Relaxed structures from a DFT study of Ta(NtBu)(NEt2)3 adsorbed on bare Si0.5Ge0.5(100), with buckled dimers (p(2×2))

They can include metastable forms and reference structures, such as a clean host or a free molecule. Learned potentials proposed many of the starting structures, and made any amorphous part.

A slab (C16Ge56H71N4Si56Ta), relaxed in r2SCAN+rVV10 with the first 64 atoms held:
204
Lattice="15.6507 0 0 0 15.6507 0 0 0 34" pbc="T T F"
H 3.106 1.932 5.044
H 12.511 1.949 5.015
H 0.802 1.977 5.049
H 4.72 1.985 5.044
H 7.021 1.953 5.046
H 8.6 1.961 5.017
H 10.97 1.971 5.021
H 14.876 1.952 5.017
H 0.786 5.855 5
H 3.148 5.877 5.029
H 4.722 5.863 5.037
H 7.016 5.871 5.036
H 8.607 5.855 5.006
H 10.966 5.875 5.018
H 12.543 5.861 5.042
H 14.841 5.87 5.036
H 0.775 9.786 5.017
H 3.144 9.796 5.021
H 4.685 9.774 5.015
H 7.051 9.777 5.017
H 8.627 9.803 5.049
H 10.931 9.757 5.044
H 12.545 9.81 5.044
H 14.847 9.778 5.046
H 0.782 13.68 5.006
H 3.14 13.701 5.018
H 4.718 13.687 5.042
H 7.015 13.696 5.036
H 8.612 13.68 5
H 10.973 13.703 5.029
H 12.547 13.688 5.037
H 14.841 13.697 5.036
Si 1.956 1.956 5.959
Si 5.869 1.956 5.959
Ge 9.782 1.956 5.959
Ge 13.694 1.956 5.959
Ge 1.956 5.869 5.959
Si 5.869 5.869 5.959
Ge 9.782 5.869 5.959
Si 13.694 5.869 5.959
Ge 1.956 9.782 5.959
Ge 5.869 9.782 5.959
Si 9.782 9.782 5.959
Si 13.694 9.782 5.959
Ge 1.956 13.694 5.959
Si 5.869 13.694 5.959
Ge 9.782 13.694 5.959
Si 13.694 13.694 5.959
Ge 1.956 0 7.343
Si 5.869 0 7.343
Si 9.782 0 7.343
Si 13.694 0 7.343
Si 1.956 3.913 7.343
Ge 5.869 3.913 7.343
Ge 9.782 3.913 7.343
Ge 13.694 3.913 7.343
Si 1.956 7.825 7.343
Si 5.869 7.825 7.343
Ge 9.782 7.825 7.343
Si 13.694 7.825 7.343
Ge 1.956 11.738 7.343
Ge 5.869 11.738 7.343
Si 9.782 11.738 7.343
Ge 13.694 11.738 7.343
Ge 7.831 0.008 8.728
Ge 0.03 3.946 8.737
Si 11.737 3.918 8.721
Si 3.889 3.951 8.705
Si 3.91 7.739 8.668
Si 11.764 7.778 8.687
Ge 0.002 7.858 8.726
Si 3.913 11.748 8.713
Ge 7.854 11.767 8.745
Si 11.713 11.777 8.706
Si 3.936 15.597 8.683
Si 11.737 15.558 8.68
Ge 7.824 3.979 8.787
Ge 7.794 7.807 8.76
Ge 0 11.814 8.787
Ge 15.62 15.629 8.769
Ge 3.94 1.93 9.979
Ge 11.758 1.896 9.986
Si 15.62 1.984 10.047
Ge 3.929 9.726 9.967
Ge 11.751 9.76 9.981
Si 7.797 1.985 10.054
Si 3.943 5.852 10.142
Si 7.8 9.798 10.051
Si 15.606 9.83 10.064
Ge 0.001 5.905 10.213
Si 7.788 5.906 10.234
Ge 11.758 5.854 10.169
Ge 3.935 13.681 10.166
Ge 7.836 13.72 10.243
Si 11.771 13.671 10.159
Si 15.61 13.73 10.253
Si 5.864 9.787 11.348
Ge 1.941 1.939 11.387
Si 5.874 1.938 11.364
Ge 9.762 1.946 11.403
Si 13.7 1.963 11.369
Ge 1.944 9.783 11.38
Ge 9.762 9.793 11.385
Si 13.676 9.824 11.366
Ge 2.016 5.88 11.624
Si 5.844 5.906 11.586
Ge 9.758 5.905 11.637
Si 13.701 5.858 11.617
Ge 1.944 13.744 11.64
Si 5.864 13.706 11.628
Si 13.672 13.696 11.619
Ge 9.854 13.651 11.662
Si 13.706 7.928 12.779
Si 5.916 11.649 12.823
Si 5.82 0.098 12.866
Si 13.655 0.102 12.852
Ge 5.913 3.838 12.889
Si 13.758 3.819 12.86
Si 5.807 7.942 12.852
Si 9.854 7.922 12.947
Ge 9.956 0.045 13.043
Si 2.104 0.096 12.982
Ge 1.823 3.847 13.012
Ge 9.66 3.857 13.01
Ge 2.128 7.902 13.024
Ge 9.748 11.591 13.031
Ge 13.67 11.639 12.956
Ge 1.86 11.685 12.996
Si 0.039 0.947 13.613
Si 11.751 2.957 13.637
Si 0.045 8.829 13.632
Si 7.82 8.833 13.62
Si 3.934 10.773 13.64
Si 7.859 0.946 13.656
Si 3.879 2.896 13.67
Ge 11.839 8.496 14.161
Si 11.738 10.873 14.235
Ge 7.7 11.125 14.419
Ge 3.993 0.597 14.487
Ge 11.895 0.683 14.525
Ge 7.756 3.244 14.542
Ge 15.535 3.234 14.498
Ge 4.055 8.488 14.532
Ge 15.603 11.107 14.498
H 12.573 5.771 15.139
H 10.686 13.281 15.098
H 14.827 6.236 15.258
H 13.13 13.233 15.491
H 11.05 6.302 15.806
H 15.208 7.845 15.909
N 11.76 10.867 15.998
C 12.043 5.95 16.091
C 15.098 6.781 16.165
H 9.565 12.515 16.238
C 10.523 13.032 16.15
H 11.154 4.003 16.317
H 0.422 6.414 16.494
H 8.383 8.56 16.455
H 9.292 10.053 16.496
C 12.975 12.965 16.54
C 11.669 12.188 16.716
H 10.462 13.979 16.692
C 11.898 4.62 16.831
H 12.828 4.05 16.864
N 12.696 7.015 16.863
Ta 11.958 8.928 16.854
H 13.832 12.373 16.86
H 9.209 5.962 16.975
H 14.677 10.152 16.975
C 8.977 9.212 17.115
H 12.949 13.894 17.116
C 14.049 6.626 17.261
N 10.18 8.491 17.541
H 14.048 5.584 17.596
H 7.907 6.792 17.83
H 7.295 10.327 17.821
H 11.548 4.771 17.855
C 8.904 6.365 17.942
C 14.611 9.852 18.029
H 14.345 7.225 18.117
H 15.309 9.01 18.14
C 8.092 9.715 18.247
C 11.383 11.992 18.205
N 13.237 9.415 18.274
H 10.519 11.339 18.35
C 9.914 7.38 18.466
H 0.415 11.342 18.518
H 8.829 5.533 18.644
H 10.865 6.886 18.666
H 12.231 11.562 18.726
H 11.154 12.957 18.663
H 7.628 8.901 18.805
H 8.658 10.331 18.949
C 15.105 10.998 18.905
H 14.42 11.845 18.899
H 9.559 7.79 19.421
H 11.781 9.061 19.717
C 12.859 9.242 19.678
H 15.256 10.685 19.939
H 13.317 7.145 20.01
H 13.019 10.188 20.209
C 13.582 8.121 20.417
H 14.666 8.233 20.361
H 13.3 8.138 21.472

A slab (C16Ge56H71N4Si56Ta), relaxed in r2SCAN+rVV10 with the first 64 atoms held:
204
Lattice="15.6507 0 0 0 15.6507 0 0 0 34" pbc="T T F"
H 3.106 1.932 5.044
H 12.511 1.949 5.015
H 0.802 1.977 5.049
H 4.72 1.985 5.044
H 7.021 1.953 5.046
H 8.6 1.961 5.017
H 10.97 1.971 5.021
H 14.876 1.952 5.017
H 0.786 5.855 5
H 3.148 5.877 5.029
H 4.722 5.863 5.037
H 7.016 5.871 5.036
H 8.607 5.855 5.006
H 10.966 5.875 5.018
H 12.543 5.861 5.042
H 14.841 5.87 5.036
H 0.775 9.786 5.017
H 3.144 9.796 5.021
H 4.685 9.774 5.015
H 7.051 9.777 5.017
H 8.627 9.803 5.049
H 10.931 9.757 5.044
H 12.545 9.81 5.044
H 14.847 9.778 5.046
H 0.782 13.68 5.006
H 3.14 13.701 5.018
H 4.718 13.687 5.042
H 7.015 13.696 5.036
H 8.612 13.68 5
H 10.973 13.703 5.029
H 12.547 13.688 5.037
H 14.841 13.697 5.036
Si 1.956 1.956 5.959
Si 5.869 1.956 5.959
Ge 9.782 1.956 5.959
Ge 13.694 1.956 5.959
Ge 1.956 5.869 5.959
Si 5.869 5.869 5.959
Ge 9.782 5.869 5.959
Si 13.694 5.869 5.959
Ge 1.956 9.782 5.959
Ge 5.869 9.782 5.959
Si 9.782 9.782 5.959
Si 13.694 9.782 5.959
Ge 1.956 13.694 5.959
Si 5.869 13.694 5.959
Ge 9.782 13.694 5.959
Si 13.694 13.694 5.959
Ge 1.956 0 7.343
Si 5.869 0 7.343
Si 9.782 0 7.343
Si 13.694 0 7.343
Si 1.956 3.913 7.343
Ge 5.869 3.913 7.343
Ge 9.782 3.913 7.343
Ge 13.694 3.913 7.343
Si 1.956 7.825 7.343
Si 5.869 7.825 7.343
Ge 9.782 7.825 7.343
Si 13.694 7.825 7.343
Ge 1.956 11.738 7.343
Ge 5.869 11.738 7.343
Si 9.782 11.738 7.343
Ge 13.694 11.738 7.343
Ge 7.83 0.008 8.728
Ge 0.03 3.946 8.737
Si 11.737 3.918 8.722
Si 3.889 3.95 8.705
Si 3.91 7.738 8.668
Si 11.764 7.778 8.687
Ge 0.002 7.858 8.726
Si 3.913 11.748 8.713
Ge 7.854 11.767 8.744
Si 11.713 11.777 8.706
Si 3.937 15.597 8.683
Si 11.737 15.558 8.679
Ge 7.824 3.979 8.787
Ge 7.794 7.807 8.76
Ge 0 11.814 8.787
Ge 15.62 15.629 8.769
Ge 3.939 1.93 9.978
Ge 11.757 1.895 9.986
Si 15.619 1.984 10.048
Ge 3.929 9.725 9.967
Ge 11.75 9.76 9.98
Si 7.796 1.984 10.054
Si 3.943 5.851 10.142
Si 7.801 9.798 10.052
Si 15.605 9.83 10.064
Ge 0.001 5.905 10.214
Si 7.789 5.906 10.234
Ge 11.759 5.854 10.169
Ge 3.936 13.681 10.165
Ge 7.837 13.72 10.243
Si 11.771 13.671 10.159
Si 15.61 13.73 10.252
Si 5.864 9.787 11.348
Ge 1.941 1.938 11.387
Si 5.874 1.938 11.364
Ge 9.761 1.946 11.403
Si 13.699 1.963 11.37
Ge 1.944 9.782 11.379
Ge 9.762 9.794 11.388
Si 13.675 9.824 11.365
Ge 2.017 5.879 11.624
Si 5.845 5.906 11.587
Ge 9.758 5.906 11.637
Si 13.701 5.857 11.618
Ge 1.944 13.744 11.639
Si 5.864 13.706 11.628
Si 13.671 13.696 11.618
Ge 9.854 13.651 11.662
Si 13.706 7.929 12.779
Si 5.918 11.649 12.822
Si 5.821 0.098 12.866
Si 13.654 0.1 12.852
Ge 5.914 3.838 12.889
Si 13.758 3.818 12.861
Si 5.809 7.943 12.852
Si 9.856 7.922 12.948
Ge 9.956 0.045 13.042
Si 2.105 0.095 12.981
Ge 1.824 3.845 13.012
Ge 9.661 3.857 13.008
Ge 2.13 7.901 13.024
Ge 9.75 11.593 13.034
Ge 13.669 11.638 12.955
Ge 1.863 11.685 12.993
Si 0.039 0.944 13.612
Si 11.751 2.957 13.638
Si 0.047 8.829 13.629
Si 7.822 8.834 13.62
Si 3.936 10.773 13.64
Si 7.859 0.946 13.656
Si 3.88 2.896 13.67
Ge 11.84 8.497 14.163
Si 11.739 10.874 14.239
Ge 7.7 11.126 14.419
Ge 3.994 0.596 14.486
Ge 11.895 0.682 14.526
Ge 7.758 3.244 14.542
Ge 15.536 3.23 14.498
Ge 4.057 8.487 14.532
Ge 15.605 11.107 14.491
H 12.474 5.754 15.148
H 10.623 13.257 15.132
H 14.741 6.2 15.227
H 13.086 13.253 15.449
H 10.971 6.326 15.826
H 15.149 7.798 15.885
N 11.763 10.868 16.002
C 11.957 5.948 16.104
C 15.031 6.734 16.134
C 10.502 13.014 16.192
H 11.024 4.023 16.34
H 9.554 12.485 16.314
H 0.356 6.353 16.447
H 8.367 8.608 16.503
H 9.299 10.085 16.504
C 12.968 12.983 16.503
C 11.678 12.188 16.721
H 10.445 13.963 16.73
C 11.784 4.625 16.849
H 13.841 12.401 16.796
H 12.7 4.035 16.883
N 12.644 6.998 16.868
Ta 11.954 8.928 16.858
H 14.677 10.091 16.913
H 9.149 6.025 17.037
C 8.978 9.262 17.143
H 12.947 13.912 17.078
C 13.996 6.582 17.243
H 13.982 5.535 17.566
N 10.176 8.531 17.569
H 7.322 10.416 17.846
H 11.441 4.788 17.874
H 7.875 6.872 17.918
C 8.869 6.433 18.01
C 14.633 9.806 17.972
H 14.313 7.166 18.102
H 15.32 8.954 18.078
C 11.449 11.995 18.22
N 13.259 9.395 18.259
C 8.116 9.802 18.275
H 0.478 11.274 18.4
H 10.607 11.322 18.401
C 9.901 7.436 18.511
H 8.797 5.601 18.713
H 10.846 6.929 18.707
H 12.326 11.588 18.712
H 11.214 12.957 18.68
C 15.17 10.957 18.813
H 14.502 11.819 18.805
H 7.646 9.006 18.855
H 8.698 10.425 18.957
H 9.564 7.864 19.465
H 11.834 9.082 19.741
C 12.913 9.248 19.673
H 15.336 10.662 19.851
H 13.351 7.15 20.026
H 13.099 10.2 20.186
H 14.725 8.225 20.322
C 13.641 8.129 20.409
H 13.39 8.166 21.471

A slab (C16Ge56H71N4Si56Ta), relaxed in r2SCAN+rVV10 with the first 64 atoms held:
204
Lattice="15.6507 0 0 0 15.6507 0 0 0 34" pbc="T T F"
H 3.106 1.932 5.044
H 12.511 1.949 5.015
H 0.802 1.977 5.049
H 4.72 1.985 5.044
H 7.021 1.953 5.046
H 8.6 1.961 5.017
H 10.97 1.971 5.021
H 14.876 1.952 5.017
H 0.786 5.855 5
H 3.148 5.877 5.029
H 4.722 5.863 5.037
H 7.016 5.871 5.036
H 8.607 5.855 5.006
H 10.966 5.875 5.018
H 12.543 5.861 5.042
H 14.841 5.87 5.036
H 0.775 9.786 5.017
H 3.144 9.796 5.021
H 4.685 9.774 5.015
H 7.051 9.777 5.017
H 8.627 9.803 5.049
H 10.931 9.757 5.044
H 12.545 9.81 5.044
H 14.847 9.778 5.046
H 0.782 13.68 5.006
H 3.14 13.701 5.018
H 4.718 13.687 5.042
H 7.015 13.696 5.036
H 8.612 13.68 5
H 10.973 13.703 5.029
H 12.547 13.688 5.037
H 14.841 13.697 5.036
Si 1.956 1.956 5.959
Si 5.869 1.956 5.959
Ge 9.782 1.956 5.959
Ge 13.694 1.956 5.959
Ge 1.956 5.869 5.959
Si 5.869 5.869 5.959
Ge 9.782 5.869 5.959
Si 13.694 5.869 5.959
Ge 1.956 9.782 5.959
Ge 5.869 9.782 5.959
Si 9.782 9.782 5.959
Si 13.694 9.782 5.959
Ge 1.956 13.694 5.959
Si 5.869 13.694 5.959
Ge 9.782 13.694 5.959
Si 13.694 13.694 5.959
Ge 1.956 0 7.343
Si 5.869 0 7.343
Si 9.782 0 7.343
Si 13.694 0 7.343
Si 1.956 3.913 7.343
Ge 5.869 3.913 7.343
Ge 9.782 3.913 7.343
Ge 13.694 3.913 7.343
Si 1.956 7.825 7.343
Si 5.869 7.825 7.343
Ge 9.782 7.825 7.343
Si 13.694 7.825 7.343
Ge 1.956 11.738 7.343
Ge 5.869 11.738 7.343
Si 9.782 11.738 7.343
Ge 13.694 11.738 7.343
Ge 7.828 0.018 8.726
Si 11.74 3.925 8.723
Ge 0.026 3.959 8.748
Si 3.886 3.958 8.707
Si 3.91 7.748 8.676
Ge 0.005 7.838 8.725
Si 11.762 7.761 8.686
Si 3.916 11.747 8.713
Ge 7.854 11.779 8.736
Si 11.716 11.761 8.706
Si 3.937 15.596 8.686
Si 11.733 15.57 8.669
Ge 7.825 3.978 8.784
Ge 7.796 7.807 8.76
Ge 15.648 11.796 8.789
Ge 15.623 15.637 8.767
Ge 3.943 1.932 9.974
Ge 11.764 1.901 9.984
Ge 3.937 9.739 9.982
Ge 11.793 9.739 9.983
Si 7.807 9.813 10.034
Si 7.801 1.989 10.06
Si 15.626 1.99 10.052
Si 15.645 9.805 10.06
Si 11.754 13.676 10.124
Si 3.92 5.859 10.15
Si 7.791 5.9 10.23
Ge 11.77 5.851 10.189
Ge 3.937 13.675 10.168
Ge 7.81 13.729 10.234
Si 15.618 13.727 10.232
Ge 15.636 5.909 10.253
Si 5.888 9.796 11.348
Ge 1.952 1.94 11.389
Si 5.874 1.931 11.364
Ge 9.773 1.952 11.403
Si 13.703 1.966 11.371
Ge 1.962 9.738 11.393
Si 13.729 9.693 11.367
Ge 9.778 9.759 11.364
Si 5.839 5.889 11.564
Ge 9.757 5.908 11.638
Ge 1.941 13.742 11.636
Ge 9.838 13.694 11.624
Si 13.655 13.737 11.554
Ge 2.005 5.918 11.664
Si 13.685 5.895 11.685
Si 5.857 13.688 11.651
Si 13.637 0.101 12.85
Si 5.818 7.923 12.811
Ge 13.652 11.647 12.782
Si 5.8 0.089 12.872
Ge 5.889 3.829 12.882
Si 13.741 3.818 12.867
Si 13.687 7.932 12.946
Si 5.923 11.629 12.864
Si 2.095 0.092 12.973
Ge 9.938 0.055 13.043
Ge 1.804 3.853 13.013
Ge 9.646 3.862 13.021
Si 9.888 7.922 12.954
Ge 1.896 11.676 12.976
Ge 9.626 11.655 12.996
Ge 2.007 7.957 13.055
Si 0.027 0.934 13.605
Si 11.734 2.955 13.647
Si 7.833 8.775 13.601
Si 11.661 10.674 13.646
Si 7.833 0.949 13.653
Si 3.852 2.896 13.674
Si 3.944 10.71 13.661
Si 15.608 8.623 14.214
Ge 15.533 11.004 14.192
Ge 11.767 8.386 14.441
Ge 3.973 0.59 14.492
Ge 11.88 0.673 14.529
Ge 7.731 3.24 14.537
Ge 15.522 3.211 14.495
Ge 4.058 8.418 14.455
Ge 7.701 11.063 14.499
H 1.189 6.286 15.146
H 14.989 13.735 15.176
H 14.352 6.217 15.342
H 12.702 13.391 15.26
H 12.24 11.798 15.884
H 0.819 13.138 15.885
N 15.587 8.629 15.982
C 15.486 13.536 16.142
C 1.247 6.516 16.213
C 12.391 12.851 16.157
C 14.416 6.477 16.403
H 2.172 7.069 16.393
H 0.79 15.45 16.372
H 2.404 9.396 16.499
H 11.428 13.259 16.473
H 3.354 10.86 16.592
H 1.302 5.561 16.741
H 13.516 7.033 16.664
C 0.021 7.302 16.69
H 12.659 9.503 16.819
Ta 15.403 10.553 16.876
N 14.766 12.501 16.898
C 0.021 14.86 16.881
H 14.762 15.462 16.906
H 14.435 5.54 16.966
C 2.723 10.181 17.186
H 2.592 13.418 17.229
C 13.425 12.949 17.273
N 1.526 10.903 17.626
H 13.468 13.988 17.618
H 4.36 8.98 17.857
C 12.68 9.735 17.892
H 0.356 14.699 17.908
H 12.016 10.601 18.021
H 13.086 12.357 18.119
H 3.837 12.515 18.096
C 0.166 7.48 18.203
H 11.122 8.307 18.209
N 14.056 10.09 18.235
C 2.847 12.963 18.187
C 3.557 9.571 18.303
H 0.961 8.192 18.439
H 12.718 7.673 18.605
C 1.792 11.952 18.62
H 0.426 6.523 18.658
H 14.896 7.834 18.655
C 12.085 8.559 18.656
H 0.849 12.464 18.815
H 2.957 8.91 18.932
H 4.014 10.328 18.941
H 2.913 13.759 18.931
H 2.101 11.48 19.563
H 11.913 8.8 19.707
C 14.368 10.177 19.66
H 15.449 10.311 19.762
H 14.143 9.213 20.134
H 13.974 12.273 20.074
H 12.568 11.225 20.301
C 13.651 11.29 20.417
H 13.876 11.211 21.483

A slab (C16Ge56H71N4Si56Ta), relaxed in r2SCAN+rVV10 with the first 64 atoms held:
204
Lattice="15.6507 0 0 0 15.6507 0 0 0 34" pbc="T T F"
H 3.106 1.932 5.044
H 12.511 1.949 5.015
H 0.802 1.977 5.049
H 4.72 1.985 5.044
H 7.021 1.953 5.046
H 8.6 1.961 5.017
H 10.97 1.971 5.021
H 14.876 1.952 5.017
H 0.786 5.855 5
H 3.148 5.877 5.029
H 4.722 5.863 5.037
H 7.016 5.871 5.036
H 8.607 5.855 5.006
H 10.966 5.875 5.018
H 12.543 5.861 5.042
H 14.841 5.87 5.036
H 0.775 9.786 5.017
H 3.144 9.796 5.021
H 4.685 9.774 5.015
H 7.051 9.777 5.017
H 8.627 9.803 5.049
H 10.931 9.757 5.044
H 12.545 9.81 5.044
H 14.847 9.778 5.046
H 0.782 13.68 5.006
H 3.14 13.701 5.018
H 4.718 13.687 5.042
H 7.015 13.696 5.036
H 8.612 13.68 5
H 10.973 13.703 5.029
H 12.547 13.688 5.037
H 14.841 13.697 5.036
Si 1.956 1.956 5.959
Si 5.869 1.956 5.959
Ge 9.782 1.956 5.959
Ge 13.694 1.956 5.959
Ge 1.956 5.869 5.959
Si 5.869 5.869 5.959
Ge 9.782 5.869 5.959
Si 13.694 5.869 5.959
Ge 1.956 9.782 5.959
Ge 5.869 9.782 5.959
Si 9.782 9.782 5.959
Si 13.694 9.782 5.959
Ge 1.956 13.694 5.959
Si 5.869 13.694 5.959
Ge 9.782 13.694 5.959
Si 13.694 13.694 5.959
Ge 1.956 0 7.343
Si 5.869 0 7.343
Si 9.782 0 7.343
Si 13.694 0 7.343
Si 1.956 3.913 7.343
Ge 5.869 3.913 7.343
Ge 9.782 3.913 7.343
Ge 13.694 3.913 7.343
Si 1.956 7.825 7.343
Si 5.869 7.825 7.343
Ge 9.782 7.825 7.343
Si 13.694 7.825 7.343
Ge 1.956 11.738 7.343
Ge 5.869 11.738 7.343
Si 9.782 11.738 7.343
Ge 13.694 11.738 7.343
Ge 7.828 0.017 8.726
Ge 0.027 3.947 8.738
Si 11.736 3.933 8.724
Si 3.891 3.956 8.707
Si 3.91 7.746 8.678
Ge 0.002 7.846 8.724
Si 11.764 7.776 8.693
Si 3.912 11.738 8.718
Ge 7.852 11.757 8.741
Si 11.719 11.771 8.7
Si 3.934 15.594 8.681
Si 11.74 15.574 8.667
Ge 7.824 3.987 8.792
Ge 7.795 7.797 8.763
Ge -0.001 11.813 8.783
Ge 15.623 15.634 8.767
Ge 3.945 1.929 9.97
Ge 11.764 1.907 9.977
Ge 3.948 9.727 9.999
Si 7.803 9.791 10.049
Ge 11.758 9.762 9.989
Si 7.801 1.991 10.057
Si 15.625 1.986 10.051
Si 15.624 9.824 10.05
Si 11.782 13.68 10.12
Si 3.949 5.857 10.151
Ge 11.734 5.861 10.194
Ge 15.63 5.899 10.224
Ge 3.921 13.674 10.16
Ge 7.815 13.718 10.22
Si 15.623 13.732 10.243
Si 7.791 5.904 10.258
Ge 1.953 1.929 11.384
Si 5.874 1.929 11.362
Ge 9.775 1.956 11.396
Si 13.7 1.965 11.365
Si 5.892 9.735 11.375
Ge 9.768 9.696 11.377
Ge 1.94 9.782 11.391
Si 13.704 9.768 11.361
Ge 2.004 5.861 11.611
Si 5.844 5.92 11.613
Si 13.678 5.862 11.64
Si 5.848 13.698 11.616
Ge 9.859 13.701 11.586
Si 13.673 13.723 11.584
Ge 9.746 5.942 11.695
Ge 1.94 13.73 11.656
Si 13.628 7.916 12.849
Si 5.848 11.639 12.807
Si 5.793 0.08 12.856
Si 13.647 0.105 12.85
Ge 5.888 3.828 12.88
Si 13.725 3.811 12.864
Si 5.88 7.945 12.903
Ge 9.753 11.645 12.915
Ge 13.776 11.664 12.902
Ge 9.954 0.049 13.012
Si 2.095 0.093 12.984
Ge 1.808 3.838 13.01
Ge 9.639 3.857 13.024
Ge 2.071 7.876 13.006
Si 9.806 7.97 13.021
Ge 1.832 11.674 13.031
Si 7.838 0.906 13.619
Si 0.03 0.955 13.613
Si 3.89 10.705 13.634
Si 11.766 10.678 13.647
Si 3.86 2.888 13.673
Si 11.72 2.939 13.657
Si 15.642 8.771 13.658
Ge 7.742 10.85 14.121
Si 7.805 8.464 14.217
Ge 11.799 8.395 14.415
Ge 3.983 0.583 14.494
Ge 11.877 0.645 14.526
Ge 7.722 3.175 14.508
Ge 15.517 3.241 14.493
Ge 4.022 8.427 14.453
Ge 15.587 11.064 14.559
H 8.944 13.454 14.896
H 6.459 13.333 15.029
H 7.034 5.928 15.554
H 9.106 5.107 16.007
N 7.727 11.09 15.974
C 9.067 13.204 15.954
H 10.088 6.579 16.069
H 5.804 7.031 16.134
H 9.964 12.591 16.054
C 6.606 13.328 16.112
H 6.758 14.366 16.424
C 6.606 6.366 16.472
H 10.14 9.176 16.538
H 5.202 11.03 16.491
C 7.829 12.485 16.503
H 9.226 14.144 16.49
H 5.689 12.974 16.581
C 9.631 5.792 16.676
H 5.124 4.844 16.781
Ta 7.582 9.209 16.922
H 3.926 9.926 16.942
H 10.433 5.229 17.161
N 7.6 7.186 17.172
C 5.996 5.244 17.305
H 12.184 10.259 17.267
C 4.793 10.471 17.332
H 6.69 4.416 17.454
H 10.856 11.398 17.527
C 10.301 9.301 17.628
C 8.693 6.386 17.721
H 4.041 7.41 17.724
N 5.813 9.5 17.745
C 11.277 10.445 17.846
H 10.77 8.357 17.935
H 3.632 12.15 17.989
C 7.941 12.467 18.028
N 8.991 9.458 18.246
H 5.668 5.606 18.282
H 8.277 5.575 18.332
H 8.915 12.097 18.342
H 9.262 7.016 18.4
C 4.323 11.424 18.424
H 7.819 13.48 18.419
H 7.176 11.831 18.473
H 3.201 8.663 18.638
C 4.039 7.966 18.663
C 5.372 8.672 18.882
H 11.564 10.53 18.895
H 5.149 11.976 18.874
H 6.151 7.934 19.073
H 3.788 10.903 19.219
H 3.86 7.264 19.479
C 8.934 9.73 19.672
H 5.308 9.304 19.778
H 7.886 9.905 19.931
H 9.462 10.668 19.886
H 10.537 8.396 20.299
H 8.916 7.705 20.457
C 9.499 8.622 20.552
H 9.474 8.936 21.598

The free adsorbate (C16H39N4Ta), relaxed in r2SCAN+rVV10:
60
C16H39N4Ta
Ta -0.05 -0.063 0.06
C -1.164 2.386 -2.947
C -0.318 2.615 -1.687
C 1.106 3.016 -2.089
C -0.951 3.727 -0.842
N -0.281 1.402 -0.923
H -0.728 1.593 -3.556
H -1.223 3.296 -3.549
H -2.176 2.085 -2.669
H 1.103 3.931 -2.687
H 1.57 2.22 -2.674
H 1.715 3.186 -1.199
H -0.364 3.895 0.062
H -1.962 3.443 -0.544
H -1.002 4.663 -1.404
C -0.6 -2.033 -3.256
C 0.658 -1.427 -2.643
N 0.645 -1.462 -1.184
C 1.177 -2.702 -0.625
C 2.699 -2.711 -0.535
H -1.478 -1.465 -2.94
H -0.735 -3.069 -2.939
H -0.551 -2.018 -4.347
H 0.751 -0.387 -2.964
H 1.544 -1.955 -3.019
H 0.827 -3.559 -1.217
H 0.766 -2.857 0.381
H 3.151 -2.565 -1.517
H 3.064 -3.658 -0.132
H 3.034 -1.902 0.117
C 2.027 -1.466 3.229
C 1.155 -0.26 2.89
N 1.307 0.198 1.514
C 2.497 1.008 1.276
C 2.367 2.444 1.772
H 1.896 -1.759 4.274
H 3.085 -1.249 3.075
H 1.768 -2.318 2.598
H 1.375 0.558 3.589
H 0.104 -0.516 3.06
H 3.374 0.533 1.737
H 2.697 1.02 0.199
H 2.203 2.484 2.851
H 3.271 3.016 1.551
H 1.519 2.927 1.283
C -3.306 0.92 2.133
C -3.072 0.177 0.823
N -1.813 -0.558 0.818
C -1.886 -1.889 1.417
C -2.495 -2.942 0.498
H -4.267 1.44 2.12
H -2.515 1.656 2.291
H -3.307 0.237 2.985
H -3.049 0.891 -0.002
H -3.909 -0.507 0.63
H -0.872 -2.211 1.699
H -2.439 -1.841 2.365
H -2.529 -3.916 0.991
H -3.512 -2.675 0.21
H -1.899 -3.029 -0.413
